Computed values

S in-diffusion saddle point for the Si termination of CoSi2(111), θ_S = 2.0 atoms/nm², between the lowest surface minimum and the lowest subsurface minimum at depth ≤ 2.58 Å by rev-vdW-DF2 (remark: the saddle leads to a state with a displaced host atom) -> height of S relative to the top atomic plane of the clean surface -1.66 angstrom, nearest S–Si separation 2.14 angstrom, nearest S–Co separation 2.16 angstrom, S Bader charge -1.12 e
S in place of one Ti atom 1.3 Å below the Si-terminated C49-TiSi2(021) surface, axes a < c < b, S relaxes off the site by rev-vdW-DF2 (remark: the real surface would probably be partly covered by its own adatoms; metastable, as the impurity lies lower away from the site) -> height of S relative to the top atomic plane of the clean surface 0.71 angstrom, S off-centering distance 2.14 angstrom, nearest S–Si separation 2.26 angstrom, S Bader charge -1.07 e, Δr_max (host atoms) 0.49 angstrom
atomic S on the stepped Mo(321) surface, 1.8 S atoms/nm², most stable site by rev-vdW-DF2 -> height of S relative to the top atomic plane of the clean surface 0.61 angstrom, nearest S–Mo separation 2.45 angstrom, S Bader charge -0.87 e
the transition state for diffusion of S into the Al-terminated γ-TiAl(110) surface, indices of the four-atom cell, 1.5 S atoms/nm², between its most stable site on the surface and that up to 2.15 Å deep by rev-vdW-DF2 (remark: the saddle leads to a state with a displaced host atom) -> height of S relative to the top atomic plane of the clean surface -0.60 angstrom, nearest S–Ti separation 2.22 angstrom, nearest S–Al separation 2.46 angstrom, S Bader charge -1.52 e